| Formula | System | Theory | Remark | out-of-plane IR intensity per cell [km/mol] |
|---|---|---|---|---|
| Si(001)(2×1)-H | band of the twist of BH2 bonded to Ge and Si (mixed with the Ge-B stretch of BH2 bonded to Ge and Si; the lower in wavenumber of 2 such; one mode per cell) at the reacting site after the step BH3(g) + H* → BH2* + H2(g) (at a surface Ge atom next to Si), 2.4 nm² surface cell | rev-vdW-DF2 | not checked against measurements; the product may have lower forms | 0.0 |
| amorphous SiO2 with 4.1 OH per nm² | band of the symmetric C-H stretch of CH2 bonded to C and N (2 modes per cell) at the reacting site after the step O-H* + Hf(NEtMe)4 → O-Hf(NEtMe)3* + HNEtMe, 1.5 nm² cell | r²SCAN+rVV10 | not checked against measurements; one small patch, and a learned potential made the glass; the product may have lower forms | 3.0 |